First-principles data

Within PBEsol, Be_{i} diffusion in cubic gallium(III) arsenide (path: the lowest for long-range travel, charge +2) is found to have a migration barrier of 0.63 eV.
diffusion of the pair of substitutional W and a vacancy on Si sites along the Σ5 (310)[001] symmetric tilt grain boundary in fluorite NiSi2 was studied in PBEsol (remark: not checked against measurements; the defect's lowest form includes an antisite, and might come apart; a lower path may exist), where its migration barrier (along [001]) equals 2.26 eV, its migration barrier (along [1-30]) equals 2.64 eV, its migration barrier in the easiest direction minus the bulk's equals -0.03 eV and its migration barrier in the easiest direction minus the bulk's, plus the segregation energy equals -0.76 eV.